Calculated properties

Calculations on the Si_Al-La_Al associate in sapphire (Al2O3) (charge 0, spin 1/2, about C1 symmetry, nucleus: Si with 3 O at 1.69 to 1.72 Å, part of the defect and with the most spin) with PBEsol on HSE06 geometries (remark: this charge is never the stable one; the isotropic part lacks core polarization) yield a Fermi-contact hyperfine coupling a for silicon-29 of -1973 MHz and a ²⁹Si anisotropic HFCC A_aniso (A∥ = A_iso + 2A_aniso) of -42.3 MHz.
Calculations on the reaction Pt(CH3)2(CO)2* → Pt(CH3)(CO)2* + CH3* on Si-terminated PtSi(011) (axes b < a < c) precovered with 5.7 Cl per nm² (surface cell area 1.58 nm²) with harmonic transition-state theory on r²SCAN+rVV10//rev-vdW-DF2 (remark: the same calculation in rev-vdW-DF2 missed its lab check on clean surfaces' barriers; may be too fast, as any rise to the separated fragments isn't counted) yield a base-10 logarithm of the reaction probability per incident gas molecule at 300 °C, if not blocked by the layer of -18.2.
Calculations on Sr on Hf's site in HfO2 (space group Pca21) (net spin 1 μB at charge -1 and 0 μB at charge -2) with DD-r²SCAN (remark: one charge is never the lowest (negative U)) yield a configuration coordinate displacement ΔQ for the -1/-2 transition of 3.38 amu^½ Å and a largest single-atom relaxation between charge states -1 and -2 of 0.25 Å.
With binary-encounter-Bethe (BEB) theory on G0W0 levels//ωB97X-D3(BJ), we obtain for gaseous V(vinyl)4 (name: tetravinylvanadium) (remark: not checked against measurements) a Maxwellian electron-impact ionization rate coefficient at Te = 2 eV of 9.7e-16 m³/s, a Maxwellian electron-impact ionization rate coefficient at Te = 3 eV of 7.1e-15 m³/s, a Maxwellian electron-impact ionization rate coefficient at Te = 5 eV of 4.1e-14 m³/s and a Maxwellian electron-impact ionization rate coefficient at Te = 10 eV of 2e-13 m³/s.
With DFT-PBEsol, we obtain for Nb on Pt's site at the 1/2⟨110⟩ edge dislocation in Pt (space group #225) (slip vector 1/2⟨110⟩ on (111), line sense along ⟨112⟩, one defect per 9.6 Å of dislocation length) (remark: the same calculation in r2SCAN missed its lab check in other metals) a defect–dislocation interaction energy, with attraction counted as positive of 0.08 eV.
Calculations on GaN in the flat-layer P6_3/mmc-type hexagonal structure (planarity imposed), with Be on 12.5% and Si on 12.5% of cation sites (no applied stress, one SQS realization with cell contents Ga36Be6Si6N48) with r²SCAN+rVV10 yield an average effective coordination number of N of 3.3 and a mean interatomic distance from N to its bonded neighbors of 1.865 Å.
With DFT-r2SCAN, we obtain for an ordered alloy with Se on 1 of 16 W sites in W (space group Im-3m) (neutral W15Se cell of symmetry Pm-3m, in tension along [100], other stresses relaxed) an ε_trans along [010] at ε_axial = +1% of -0.3 %, an ε_trans along [010] at ε_axial = +2.5% of -0.7 %, an ε_trans along [010] at ε_axial = +5% of -1.5 %, an ε_trans along [010] at ε_axial = +7.5% of -2.2 %, an ε_trans along [010] at ε_axial = +10% of -3.0 % and an ε_trans along [010] at ε_axial = +12.5% of -3.8 %.
Calculations on the gas-phase reaction WCl5 + SiH3NHSiH3 → W(N(SiH3)2)Cl4 + HCl (second reactant: a molecular model of an imide bridge; surface modeled: silicon nitride) with ωB97X-D3(BJ) yield an entropy change of the reaction at 298 K and 1 bar of -37.1 J/(mol K).
With rev-vdW-DF2, we obtain for decomposition of Al(CH3)2Cl* to Al(CH3)Cl* + CH3* on D0₂₃-structured (I4/mmm) ZrAl3(110) with Al termination (remark: this method puts whole depositions too far uphill) a reaction energy for separately adsorbed reactants and products of -0.04 eV.
With harmonic transition-state theory on r²SCAN+rVV10//rev-vdW-DF2, we obtain for the reaction Rh(EtCp)(chd)* + O* → Rh(cyclo[CH2CHCHCHCHCH])(EtCp)* + OH* on Rh(111) precovered with 7.6 O per nm² (1.57 nm² cell, chd: 1,3-cyclohexadiene) (remark: the same calculation in rev-vdW-DF2 missed its lab check on clean surfaces' barriers; the energy of spin polarization is rev-vdW-DF2's; the layer rearranges into a lower form than its reference; includes a transfer of charge that depends on the cell, and is probably overstated; the layer has a lower arrangement that the search missed; the search may have missed a lower arrangement of the layer; the slab's lower magnetic state isn't used; may be too fast, as any rise to the separated fragments isn't counted) a log10 k_fwd (s⁻¹ per site, unit coverages) at 200 °C of 6.9, a log10 k_fwd (s⁻¹ per site, unit coverages) at 300 °C of 7.9 and a log10 k_fwd (s⁻¹ per site, unit coverages) at 400 °C of 8.6.
Calculations on the gas-phase dissociative electron attachment e⁻ + SbMe2(tBu) → SbMe2 + tBu⁻ with B2GP-PLYP-D3(BJ)//ωB97X-D3(BJ) (remark: not checked against measurements) yield a thermodynamic energy threshold E_thr at 0 K of 2.30 eV.
Calculations on the reaction Ru(dmpd)2* → Ru(CH3C(CH2)CHC(CH2)CH2)(dmpd)* + H* on Ru(10-15) precovered with 11.8 H per nm² (1.69 nm² cell, dmpd: 2,4-dimethylpentadienyl) with optB88-vdW//rev-vdW-DF2 (remark: the same calculation in rev-vdW-DF2 missed its lab check on clean surfaces' barriers) yield an ETS − E(gas-phase reactant) of -1.19 eV.